Calculated properties

YPtAs in P6$_{3}$/mmc, No. 194; r2SCAN meta-GGA; incompressibility 122 GPa
SrCo2Ge2 in I4/mmm; r2SCAN meta-GGA; incompressibility 71 GPa
Li$_{2}$GeS$_{3}$ in Cmc2$_{1}$, No. 36; r2SCAN meta-GGA; incompressibility 29 GPa
GaS$_{2}$ in C2/m, No. 12; r2SCAN+rVV10; incompressibility 43 GPa